{"formula": "Ga3BP4", "sg": "P-43m", "xc": "DFT-PBE", "remark": "doubtful: it includes the strain energy of another functional's geometry", "energy of mixing from BP and GaP in the F-43m structure [meV/atom]": 138.8}